Computed values

At the PBE level, Li2MnTa3O8 in R3m shows a DOS within ~0.4 eV of EF of 0.287 states/eV per atom, a spin polarization around the Fermi energy of 6.34 % and a largest local spin magnetic moment μ_spin of 3.924 μ_B.